{"formula": "activated complex for sulfur diffusion into the silicon-terminated (011) face of IrSi", "case": "axes b < a < c, 1.3 S atoms/nm², between its most stable site up to 2.15 Å deep and that 2.15 to 4.3 Å deep", "xc": "rev-vdW-DF2", "remark": "a whole plane shifted sideways, so it may depend on the slab's size", "height of S relative to the top atomic plane of the clean surface [angstrom]": -3.31, "closest sulfur–iridium contact distance [angstrom]": 2.24, "closest sulfur–silicon contact distance [angstrom]": 2.28, "q_Bader(S) [e]": -0.69}
{"formula": "amorphous In-Ga-Zn-O (In:Ga:Zn = 2:3:1)", "case": "O atom (bonded to 3 In and 1 Zn; 3.00 Å from the defect) at interstitial H (charge +1; as a hydroxyl; nearest metals Ga at 2.6 Å, Zn at 2.6 Å, In at 2.7 Å, In at 2.7 Å and In at 2.7 Å)", "xc": "r2SCAN meta-GGA", "remark": "not checked against measurements; a learned potential made the glass; the structure isn't a minimum in HSE06; includes a lasting rearrangement of the glass; without the cell's charged background, about 0.2 eV higher per unit of positive charge; with the core hole its sign may differ", "initial-state O 1s core-level binding energy shift relative to the O average in the defect-free film [eV]": 0.21, "initial-state O 1s core-level binding energy shift relative to the same atom in the defect-free structure [eV]": -0.05}
{"formula": "rutile GeO2", "sg": "P4_2/mnm", "case": "Si-vacancy pair (Si(Ge)–V(O)), charge +1, spin 1/2, about C2v symmetry, nucleus: Ge with 6 O at 1.88 to 1.93 Å, 3.41 Å from the atom with the most spin", "xc": "r²SCAN on HSE06 geometries", "remark": "this charge is never the stable one; the isotropic part lacks core polarization", "a_iso(⁷³Ge) [MHz]": -45.0, "uniaxial part (A∥ − A_iso)/2 of the Ge-73 hyperfine tensor [MHz]": -1.46}
{"formula": "reaction Ni(Me-amd)2(g) → Ni(s) + 7/2 C(s) + 2 N2(g) + 9/2 CH4(g)", "case": "Me-amd: N,N'-dimethylacetamidinate", "xc": "RPBE//rev-vdW-DF2", "remark": "this method missed its lab check, putting depositions too far uphill", "reaction energy (electronic) [eV]": -4.39, "reaction free energy ΔG(T = 200 °C, pi = 1 bar for each gas) [eV]": -8.19, "reaction free energy ΔG(T = 300 °C, pi = 1 bar for each gas) [eV]": -8.88, "reaction free energy ΔG(T = 400 °C, pi = 1 bar for each gas) [eV]": -9.56}
{"formula": "tetragonal rutile SnO2", "case": "migration of the vanadium interstitial, path: the lowest for long-range travel along one line, charge +4", "xc": "r2SCAN meta-GGA", "remark": "the supercell may bias an open shell's anisotropy; not checked against measurements", "lowest eigenvalue of the saddle-point elastic dipole tensor relative to the orientation-averaged ground state (positive for lattice expansion) [eV]": 3.2, "ΔP2 (ΔP1 ≤ ΔP2 ≤ ΔP3), principal values of the saddle-point elastic dipole minus the orientation-averaged ground-state dipole, positive = expansive [eV]": 4.3, "maximum eigenvalue of the elastic dipole difference P_saddle − ⟨Pgs⟩, with ⟨ ⟩ the average over orientations (positive = expansive) [eV]": 4.3}
{"formula": "EtCOOH adsorbed on bare monoclinic HfO2(-111)", "case": "coverage 0.76 per nm², intact", "xc": "r²SCAN+rVV10", "remark": "at best metastable, as a reacted form is lower in r2SCAN+rVV10; a bond of the surface opens", "adsorption energy E_ads (negative = exothermic) [eV]": -2.06}
{"formula": "product complex of the gas-phase protolysis TaCp(CO)4 + CH3OH → Ta(CH3O)(CO)4 + CpH", "case": "singlet", "xc": "ωB97X-D3(BJ)", "interatomic distance R(Ta-C) for the bond cleaved during the reaction [angstrom]": 2.85, "Ta-C Mayer bond order (bond broken by the reaction)": 0.37, "interatomic distance R(H-O) for the bond cleaved during the reaction [angstrom]": 2.59, "H-O Mayer bond order (bond broken by the reaction)": 0.00, "Ta-O bond distance (bond that forms during the reaction) [angstrom]": 1.94, "Mayer bond order for the tantalum–oxygen bond established in the course of the reaction": 0.98}
{"formula": "the reaction HI* → H* + I* on Si-terminated PtSi(011) (axes b < a < c) precovered with 6.3 I per nm²", "case": "1.58 nm² cell", "xc": "harmonic transition-state theory on r²SCAN+rVV10//rev-vdW-DF2", "remark": "the same calculation in rev-vdW-DF2 missed its lab check on clean surfaces' barriers; the surface itself rearranges", "log10(kf/s⁻¹) at 200 °C": 3.1, "log10(kf/s⁻¹) at 300 °C": 4.5, "log10(kf/s⁻¹) at 400 °C": 5.6, "lg(k_rev/s⁻¹) at 300 °C, site-normalised, unit coverages": 6.2, "log10 of the probability of reaction per impinging gas molecule at 300 °C, provided the layer does not block it": -7.9}
{"formula": "V_O+F near the SiO2/Si0.75Ge0.25(001) interface, with the Si0.75Ge0.25 strained to Si", "case": "0.4 Å into the amorphous SiO2 from interface 1", "xc": "HSE06 hybrid DFT", "remark": "one site in one model; its depth differs with its charge; not checked against measurements", "binding energy of F relative to a free F atom (positive if bound), charge state 0 before and after binding [eV]": 3.95, "Eb vs. free F atom (EF = Ec of Si0.75Ge0.25, > 0 if bound) [eV]": 3.95}
{"formula": "ZrN", "sg": "Fm-3m", "case": "Ge diffusing by the vacancy mechanism, on N's site, paired with a vacancy of N", "xc": "optB86b-vdW on r²SCAN geometries", "remark": "the same calculation in r2SCAN missed its lab check", "diffusion activation energy at constant vacancy concentration [eV]": 3.27}
{"formula": "aqueous reaction of water with the SiGe model cluster GeH2(SiH3)-SiH3 that breaks the Ge–Si bond", "case": "4 further explicit waters, in pure water, direct path with no adduct", "xc": "ωB97M-V/C-PCM//B3LYP-D4", "remark": "this method missed its lab check", "complexation free energy at 25 °C (reactant complex minus separated reactants) [kJ mol⁻¹]": 33.6, "relative free energy of the post-cleavage intermediate carrying a new group on its center (25 °C, sum of isolated reactants set to zero) [kJ mol⁻¹]": 195.4, "product-complex free energy at 25 °C, referenced to the free reactants [kJ mol⁻¹]": 37.9}
{"formula": "hydroxyl-terminated α-Al2O3(0001) (15.3 μ-OH/nm²)", "case": "band of the rock of CH3 bonded to Al (mixed with the bend of OH bonded to two Al; antisymmetric Al-C stretch of CH3 bonded to Al; the 3rd highest in wavenumber of 3 such; 7 modes per cell) at the reacting site after the step O-SiMe3* + Al2Me6 → O-Al2Me5* + SiMe4 (earlier: SiMe3(NMe2) binds at O-H and loses NMe2 as HNMe2), 1.4 nm² cell", "xc": "r²SCAN+rVV10", "remark": "such values missed their lab check in r2SCAN+rVV10; the product may have lower forms; less sure, as it couples to atoms that were held", "lowest harmonic frequency in the band [1/cm]": 559, "highest harmonic frequency in the band [1/cm]": 657}
{"formula": "amorphous oxide of In and Ga in the atomic ratio 1:1", "case": "Ga atom (bonded to 4 O; 3.88 Å from the defect) at interstitial H (charge +1; as a hydroxyl; nearest metals In at 2.7 Å, In at 2.7 Å, In at 2.8 Å, Ga at 3.0 Å and Ga at 3.4 Å)", "xc": "r2SCAN meta-GGA", "remark": "such values missed their lab check; a learned potential made the glass", "gallium-71 quadrupolar coupling C_Q [MHz]": 12.7, "electric field gradient asymmetry parameter": 0.86}
{"formula": "Ga on Si's site near the interface of SiO2 on the polar faces of Al0.25Ga0.75N", "case": "1.2 Å into the amorphous SiO2 from interface 2, the N face, (000-1), of Al0.25Ga0.75N against SiO2, at a site bonded to 1 N + 3 O, Fermi level at the VBM of Al0.25Ga0.75N, against α-Ga and Si", "xc": "r2SCAN meta-GGA", "remark": "one site in one model; includes a wider rearrangement of the stack; not checked against measurements", "formation energy (q = +1) [eV]": 2.63}
{"formula": "α-AlF3(01-12) at the hexacoordinated surface site", "case": "reaction Al* + 3 F* + 2 THF(g) → Al vacancy + AlF3(THF)2(g) at a top Al atom (originally bonded to 6 F), 1.92 nm² cell", "xc": "HSE06-D3(BJ)//r²SCAN+rVV10", "remark": "not checked against measurements", "overall energy of reaction per atom etched [eV]": 2.95}
{"formula": "amorphous In-Ga-Zn oxide (In:Ga:Zn = 4:1:1)", "case": "Ga atom (bonded to 4 O at 1.79 to 1.92 Å), defect-free, quenched sample 6", "xc": "LAK on r²SCAN geometries", "remark": "such values missed their lab check; a learned potential made the glass; the sign means little, as η is near 1", "gallium-71 quadrupolar coupling C_Q [MHz]": -19.3}
{"formula": "chlorine outdiffusion at silicon-terminated tetragonal MoSi2(112)", "case": "1.2 Cl atoms/nm², from its most stable site up to 2.15 Å deep to that on the surface", "xc": "r²SCAN+rVV10 on rescaled rev-vdW-DF2 geometries", "remark": "not checked against measurements; a host atom moved far off its site; metastable, as a structure with a displaced host atom lies over 1 eV lower; a lower route may have been missed; the saddle leads to a state with a displaced host atom; not the effective barrier, as the route passes a lower minimum that would trap the atom", "transition-state energy relative to the initial state, excluding zero-point energy [eV]": 0.14}
{"formula": "6-atom rhenium nucleus on the surface of monolayer WS2", "case": "lowest heaped or upright form", "xc": "r²SCAN+rVV10", "minimum Re-Re interatomic distance in the cluster [angstrom]": 2.44, "nearest-neighbor distance to a surface S atom [angstrom]": 2.32, "net Bader charge of the cluster [e]": 1.28, "cluster-projected net spin moment, Hirshfeld scheme [μ_B]": 2.7, "cluster–support adhesion energy, E_adh (gas-phase cluster fixed in the adsorbed geometry as reference, positive for binding) [eV]": 4.85}
{"formula": "TiAlN2", "sg": "I4_1/amd", "case": "migration of the Pd interstitial, an ordered alloy", "xc": "r2SCAN meta-GGA", "net Bader charge of the Pd atom in the transition state [e]": -0.27, "Pd magnetic moment at the saddle point [μ_B]": 0, "saddle-point relaxation volume [Å³]": 26.9, "closest Pd-N contact in the saddle-point configuration [angstrom]": 1.88, "closest Pd-Al contact in the saddle-point configuration [angstrom]": 2.07, "closest Pd-Ti contact in the saddle-point configuration [angstrom]": 2.17}
{"formula": "amorphous In-Ga-Zn-O (In:Ga:Zn = 2:1:3)", "case": "O atom (bonded to 2 In, 1 Ga and 1 Zn; 3.01 Å from the defect) at an O vacancy (charge 0; the missing O was bonded to 2 In and 1 Zn; nearest metals In at 2.0 Å, Zn at 2.3 Å, In at 2.6 Å, Zn at 2.6 Å and In at 3.0 Å)", "xc": "HSE06 on r²SCAN geometries", "remark": "such values missed their lab check; a learned potential made the glass; it may ionize in a larger cell", "C_Q (e²qQ/h) of ¹⁷O [MHz]": 2.45}
{"formula": "pristine β-Ga2O3(010)", "case": "etch step *Ga + *OH + HBr(g) → *Ga-Br + H2O(g) (HBr turning OH into H2O; once the site has reacted with 1 HBr), 1.37 nm² cell", "xc": "r²SCAN+rVV10", "remark": "the surface is metastable, as it has a lower form", "zero-point energy term ΔZPE in the reaction barrier from the adsorbed state [eV]": -0.04, "transition-state ZPVE relative to that of the separated reactants [eV]": 0.01, "ΔZPE for reactant adsorption [eV]": 0.05, "zero-point contribution to ΔE_rxn from separated reactants to separated products [eV]": 0.05}
{"formula": "amorphous InGa3Zn2O8 with an amorphous HfO2 overlayer", "case": "O atom (bonded to 2 Ga at 1.96 to 1.99 Å, 1 In at 2.07 Å and 1 Zn at 2.15 Å; 4.0 Å from the defect's centre; 2.6 Å into the amorphous InGa3Zn2O8 from the interface) at an O vacancy with 2 N in place of 2 O beside it (charge 0; 0.2 Å into the amorphous InGa3Zn2O8 from the interface) in a stack", "xc": "PBEsol ΔSCF on HSE06 geometries", "remark": "atoms' shifts narrowly missed their lab check; one small model of the interface; includes a wider rearrangement of the stack; atoms move off their sites", "O 1s XPS peak shift toward higher binding energy from the average position inside the amorphous InGa3Zn2O8 before the defect is introduced [eV]": 0.07, "initial-state O 1s CLS vs. the mean line of the defect-free a-InGa3Zn2O8 interior [eV]": 0.17, "final-state term in ΔEB(O 1s), taking the interior mean of the defect-free amorphous InGa3Zn2O8 as zero [eV]": -0.10}
{"formula": "rutile TiO2", "sg": "P42/mnm", "case": "Ni on Ti's site, charge -2, spin 1, about D2h symmetry, nucleus: O with 2 Ti at 1.86 to 1.87 Å and 1 Ni at 2.05 Å, 2.05 Å from the atom with the most spin, mean of 4 alike", "xc": "r²SCAN on HSE06 geometries", "e²qQ/h for ¹⁷O [MHz]": 1.50, "atomic spin population (Voronoi partitioning) [electrons]": 0.044}
{"formula": "cleavage of the Si–O bond of a Si(OH)2-O unit in the ring cluster Si(OH)2O(SiH2O)3 (modelling SiO2) by H2F3⁻ in aqueous solution", "case": "3 further explicit waters, etchant at 1 mol/L, associative path", "xc": "r²SCAN-D4/SMD//B3LYP-D4", "remark": "this method missed its lab check", "complexation free energy at 25 °C (reactant complex minus separated reactants) [kJ mol⁻¹]": 3.2, "first transition-state free energy with respect to infinitely separated reactants (silicon–fluorine bond formation and hydrogen transfer, 25 °C) [kJ mol⁻¹]": 31.1, "Gibbs free energy of the intermediate (adduct) relative to the separated reactants at 25 °C [kJ mol⁻¹]": 26.7, "G_rel of transition state 2 (H transfer and Si–O bond rupture, 25 °C, zero at the isolated reactants) [kJ mol⁻¹]": 27.2, "product-complex free energy at 25 °C, referenced to the free reactants [kJ mol⁻¹]": -6.0}